DFT results

double perovskite barium calcium tungsten oxide (Fm-3m, no. 225), -0.8% equibiaxial strain in (001) by PBEsol (remark: doubtful) => electron effective mass 0.79 electron masses
Fe1 Hf1 O6 Sr2 (P4/mmm, no. 123) by PBEsol => density 6.900 g/cm³, mean distance to the nearest neighbour 2.081 Å, lattice constant a 5.494 Å, lattice constant c 4.031 Å, mean distance from the Hf site to its 6 nearest neighbours 2.025 Å
Al4 Co3 (Cm, no. 8) by PBE => density of states within about 0.2 eV of the Fermi level 0.630 states/eV per atom
Mo3 Re1 S5 Se3 (Cm, no. 8), -1.2% equibiaxial strain in (100) by PBE+D3(BJ) => theoretical band gap 0.00 eV
AlGa3P4 (Cm) by HSE06@PBE => theoretical band gap 2.21 eV
Mg2 O5 Zn3 (Cm, no. 8), (001) in-plane biaxial strain of -1.5%, no out-of-plane cell relaxation by PBE (remark: doubtful) => hole mass (harmonic mean over directions) 0.745 m_e
HfMoN2 (P-3m1), +2% biaxial strain in the (0001) plane by r²SCAN => theoretical band gap 0.00 eV
cubic barium titanium oxide (Pm-3m, no. 221), -1.5% uniaxial deformation along [111] by LDA => energy relative to the unstrained cell 2.954 meV/atom, uniaxial stress, positive in tension -5.153 GPa
Co2 Ni1 Si6 (Immm, no. 71), +0.5% uniaxial deformation along [001] by PBEsol => lattice constant a 3.761 Å, lattice constant b 5.318 Å, lattice constant c 11.35 Å, density 5.047 g/cm³, mean distance to the nearest neighbour 2.300 Å, shortest distance from Ni to its first shell of neighbours 2.315 Å
CaBrCl (calcium bromide chloride) (P2/m, no. 10), -2.4% equibiaxial strain in (001) by rSCAN => electron effective mass 0.69 electron masses
Hf3 O8 Zr1 (P-42m, no. 111), -3% uniaxial deformation along [001] by PBEsol => static dielectric constant 49.1
As1 Ga1 P1 Sb1 (Pmm2, no. 25) by PET-OMat-S (machine-learned potential) => lowest optical phonon at the zone centre (negative if imaginary) 63.39 cm⁻¹
N2 Nb1 Zr1 (P-6m2, no. 187), +4.5% uniaxial deformation along [11-20] by r²SCAN (remark: without LO-TO splitting) => highest zone-center phonon 636 cm⁻¹
Al2 Co1 Ru1 (P4/mmm, no. 123), at p = 6 GPa by PBEsol (remark: without LO-TO splitting) => highest zone-center phonon 405 cm⁻¹
C5 Si3 Ti2 (P3m1, no. 156), +2.4% [1-100] uniaxial strain, lateral dimensions fixed by PBEsol => theoretical band gap 0.96 eV
O4 Ta1 Ti1 (Pmn2_1, no. 31) by vdW-DF => theoretical band gap 0.00 eV